{"compound": "ZrTa₅C₂", "space_group": "P2₁/m", "method": "DFT-r2SCAN", "ρ [g/cm^3]": 13.59, "signed distance to the hull of all other phases (positive above) [meV/atom]": 110, "cohesive energy (E_coh) [eV atom⁻¹]": 8.01, "DOS at EF [per eV per atom]": 0.49}
{"compound": "Fe₃CoB₃", "space_group": "I4̄m2", "method": "DFT-r2SCAN", "ρ [g/cm^3]": 7.12, "signed distance to the hull of all other phases (positive above) [meV/atom]": 153, "cohesive energy (E_coh) [eV atom⁻¹]": 5.44, "DOS at EF [per eV per atom]": 0.46}